Computed values

formula & space group & system & functional & result \\
\hline
Sn$_{4}$Pb & I4/m & - & SOGGA & lowest zone-center optical phonon frequency (negative if imaginary) 54.16 cm^-1 \\
Cd$_{3}$MgS$_{2}$Te$_{2}$ & R3m & - & PET-OMAD-S (machine-learned potential) & lowest zone-center optical phonon frequency (negative if imaginary) 22.71 cm^-1 \\
Ga$_{4}$TeS$_{3}$ & P3m1 & -2.25% biaxial strain parallel to (0001), zero out-of-plane strain & PET-MAD-S 1.6+D3(BJ) (machine-learned potential) & lowest zone-center optical phonon frequency (negative if imaginary) 23.63 cm^-1 \\
LuGa2N3 & Imm2 & - & PBEsol & lowest zone-center optical phonon frequency (negative if imaginary) 109.5 cm^-1; ε$_{∞}$ (isotropic average) 6.484; directionally averaged long-wavelength refractive index 2.546 \\
Ba$_{3}$HfZr$_{2}$O$_{9}$ & P$\bar{3}$m1 & shear strain of +1.12% between the [0001] and [11$\bar{2}$0] directions & MACE-MPA-0 (machine-learned potential) & lowest zone-center optical phonon frequency (negative if imaginary) 82.01 cm^-1 \\
HgB$_{2}$C$_{8}$N$_{8}$ & P$\bar{3}$m1 & +1.5% isotropic strain within the (0001) plane & PET-MAD-S 1.6+D3(BJ) (machine-learned potential) & lowest zone-center optical phonon frequency (negative if imaginary) 52.65 cm^-1 \\
Rb$_{3}$WO$_{3}$F$_{3}$ & R3 & - & PBEsol & lowest zone-center optical phonon frequency (negative if imaginary) 57.85 cm^-1 \\
V$_{2}$Pt$_{3}$Zn & P4/mmm & [001] axis strained uniaxially by -0.75% & SevenNet-l3i5 (machine-learned potential) & lowest zone-center optical phonon frequency (negative if imaginary) 61.82 cm^-1 \\
VRuCoSi$_{3}$ & R3m & at p = 12 GPa & r2SCAN & lowest zone-center optical phonon frequency (negative if imaginary) 167.1 cm^-1 \\
Ga5P4Sb & Imm2 & +0.5% biaxial strain in the (100) plane & r2SCAN & lowest zone-center optical phonon frequency (negative if imaginary) 62.80 cm^-1 \\
GaO & Imm2 & [010] axis strained uniaxially by -0.5% & PBEsol & lowest zone-center optical phonon frequency (negative if imaginary) 142.5 cm^-1; ε$_{∞}$ (isotropic average) 4.565; directionally averaged long-wavelength refractive index 2.136 \\
Cd4S3Se & Cm & - & PBEsol & lowest zone-center optical phonon frequency (negative if imaginary) 37.66 cm^-1 \\
pyrite-type SnO2 & Pa-3 & +1% uniaxial strain along [111] & rigid-ion Morse (force field) & lowest zone-center optical phonon frequency (negative if imaginary) 127.8 cm^-1 \\
InAl2AsBi2 & P3m1 & on the lattice of InAl2AsSb2 & r2SCAN & lowest zone-center optical phonon frequency (negative if imaginary) 21.47 cm^-1 \\
ZrS$_{2}$Br$_{2}$ & C2/m & - & r2SCAN+D3(BJ) & lowest zone-center optical phonon frequency (negative if imaginary) 63.13 cm^-1 \\
Pb$_{3}$GeS$_{3}$Se & R3m & - & PET-MAD-S 1.6 (machine-learned potential) & lowest zone-center optical phonon frequency (negative if imaginary) -80.19 cm^-1 \\
Tl3AsSe3 & R3m & at 1 GPa & HSE06 & lowest zone-center optical phonon frequency (negative if imaginary) 17.84 cm^-1 \\
HfThBr8 & I-4m2 & - & r2SCAN & lowest zone-center optical phonon frequency (negative if imaginary) 18.98 cm^-1 \\
MgVO$_{3}$ & Cmcm & +1.6% biaxial strain parallel to (100), zero out-of-plane strain & HSE06 & lowest zone-center optical phonon frequency (negative if imaginary) 115.3 cm^-1 \\
Li3Ga & Fm-3m & - & SevenNet-l3i5 (machine-learned potential) & lowest zone-center optical phonon frequency (negative if imaginary) 176.2 cm^-1 \\
V$_{3}$Al & P4/mmm & -2.4% isotropic strain within the (100) plane & PBEsol & lowest zone-center optical phonon frequency (negative if imaginary) 182.7 cm^-1 \\
Y$_{2}$N & R$\bar{3}$m & - & HSE06 & lowest zone-center optical phonon frequency (negative if imaginary) 138.1 cm^-1 \\
AlGaO2Cl2 & Pmm2 & - & optB88-vdW & lowest zone-center optical phonon frequency (negative if imaginary) 109.7 cm^-1 \\
Tl$_{2}$AlGaS$_{4}$ & I$\bar{4}$2m & - & PBEsol & lowest zone-center optical phonon frequency (negative if imaginary) -52.78 cm^-1 \\